Simulation summary

When diffusion of interstitial molybdenum in zircon (ZrSiO4) (path: the lowest for long-range travel along one line, charge +2) is calculated with r²SCAN (remark: the supercell may bias an open shell's anisotropy; not checked against measurements), the dE_m/dε for in-plane biaxial strain, (001) plane (ε > 0 in tension) is -136 meV/%, the min. dE_m/dε over orientations (uniaxial stress ∥ [100], tensile ε > 0) is -74 meV/% and the upper limit over orientations of the slope of hopping barrier versus tensile strain, uniaxial loading along [100] is -56 meV/%.

We ran r²SCAN on diffusion of interstitial nickel in periclase (magnesium oxide) (path: the lowest for long-range travel, charge +2) (remark: a rival form or path lies close; the supercell may bias an open shell's anisotropy; not checked against measurements) and found that its lowest slope of migration energy vs. tensile biaxial strain in the (001) plane among hop orientations is -291 meV/%, its strain derivative of the migration barrier for biaxial strain in the (001) plane (tensile positive), maximum over orientations is 137 meV/%, its min. dE_m/dε over orientations (uniaxial stress ∥ [110], tensile ε > 0) is -146 meV/% and its upper limit over orientations of the slope of hopping barrier versus tensile strain, uniaxial loading along [110] is 65 meV/%.

When diffusion of interstitial iron in C-type yttrium oxide (path: the lowest for long-range travel, charge 0) is calculated with HSE (remark: a rival form or path lies close; the supercell may bias an open shell's anisotropy; not checked against measurements), the lowest slope of migration energy vs. tensile biaxial strain in the (001) plane among hop orientations is -78 meV/%, the strain derivative of the migration barrier for biaxial strain in the (001) plane (tensile positive), maximum over orientations is 35 meV/%, the min. dE_m/dε over orientations (uniaxial stress ∥ [110], tensile ε > 0) is -60 meV/% and the upper limit over orientations of the slope of hopping barrier versus tensile strain, uniaxial loading along [110] is 56 meV/%.

When V migration by the interstitial mechanism in Si2N2O (Cmc21) (path: the lowest for long-range travel along one line, charge +2) is calculated with r²SCAN (remark: a rival form or path lies close; the supercell may bias an open shell's anisotropy; not checked against measurements), the dE_m/dε for in-plane biaxial strain, (001) plane (ε > 0 in tension) is -113 meV/% and the slope of the hopping barrier versus tensile strain for uniaxial loading along [100] is 11 meV/%.

We ran GGA-PBEsol on diffusion of interstitial vanadium in rutile tin dioxide (P4_2/mnm) (path: the lowest for long-range travel along one line, charge +4) (remark: the supercell may bias an open shell's anisotropy; not checked against measurements) and found that its dE_m/dε for in-plane biaxial strain, (001) plane (ε > 0 in tension) is -64 meV/% and its slope of the hopping barrier versus tensile strain for uniaxial loading along [100] is -12 meV/%.

When diffusion of interstitial cobalt in theta-alumina (C2/m) (path: the lowest for long-range travel along one line, charge 0) is calculated with HSE (remark: a rival form or path lies close; the supercell may bias an open shell's anisotropy; not checked against measurements), the dE_m/dε for in-plane biaxial strain, (001) plane (ε > 0 in tension) is -24 meV/% and the slope of the hopping barrier versus tensile strain for uniaxial loading along [100] is 4 meV/%.

We ran HSE on diffusion of interstitial ruthenium in rhombohedral perovskite lanthanum aluminate (path: the lowest for long-range travel, charge +1) (remark: rough, as the host's stress is far from linear; a rival form or path lies close; the supercell may bias an open shell's anisotropy; an unconfirmed saddle; depends on the cell's size; not checked against measurements) and found that its dE_m/dε for in-plane biaxial strain, (001) plane (ε > 0 in tension) is 29 meV/%, its min. dE_m/dε over orientations (uniaxial stress ∥ [100], tensile ε > 0) is -86 meV/% and its upper limit over orientations of the slope of hopping barrier versus tensile strain, uniaxial loading along [100] is 158 meV/%.